crystal; space group; system; method; remark; ΔE_sub [eV]
cubic AlSnZr6; Pm-3, No. 200; Zn atom occupying an Al lattice site, 1-in-4 replacement; DFT-LDA; doubtful: it includes the strain energy of another functional's geometry; 0.61